{"formula": "Br5LiPa", "sg": "C2/c", "xc": "r²SCAN+rVV10", "largest spin moment within a sphere [μB]": 0.97, "mean spin splitting in the top 1 eV of filled states [eV]": 0.000, "mean spin splitting in the bottom 1 eV of empty states [eV]": 0.006, "best other order less best altermagnet [meV per magnetic atom]": 0.0}
{"formula": "Ba3CePu2O9", "sg": "P-3m1", "xc": "r²SCAN+U", "largest spin moment within a sphere [μB]": 3.54}